Simulation summary

RPBE//rev-vdW-DF2 predicts that the dissociation of adsorbed MoHCl3 into adsorbed MoCl3 and H on Mo(110) (remark: this method puts whole depositions too far uphill) has a reaction energy for separately adsorbed reactants and products of 0.39 eV. optB88-vdW//r2SCAN+rVV10 gives the reaction SiMe2(tBu)(NMe2) → SiMe2(tBu)* + NMe2* (with further changes of bonds; SiMe2(tBu)(NMe2) = (tert-butyl)(dimethylamino)dimethylsilane) on non-crystalline HfO2 with 6.7 surface OH groups per square nanometer (in-plane cell area 1.19 nm²) (remark: not checked against measurements; one patch of a glass that a learned potential made; other bonds change too) a ΔE_rxn (separated reactants → adsorbed products) of -2.38 eV. HSE06-D3(BJ)//r2SCAN+rVV10 gives the reaction [C5H13O2Si]* + Mo(PhEt)2 → [C5H13O2Si]Mo(PhEt)* + PhEt (Mo(PhEt)2 = bis(ethylbenzene)molybdenum) at a full inhibitor layer of trimethoxy(propyl)silane (bound by Si(nPr)(OMe)3 + H* → SiC5H13O2* + CH4O; 2.8 per nm²), less one molecule per cell, on non-crystalline SiO2 with 4.1 surface OH groups per square nanometer (in-plane cell area 1.45 nm²) (remark: not checked against measurements; one patch of a glass that a learned potential made; the slab has a lower form) an energy of the separated products relative to the separated reactants of 2.03 eV. rev-vdW-DF2 gives HI_ads → H_ads + I_ads on the (0001) surface of ruthenium (remark: not checked against measurements) a reaction energy for separately adsorbed reactants and products of -2.42 eV.